PBEsol predicts that Cs4ICl3 in Im-3m has a static dielectric constant of 12.3.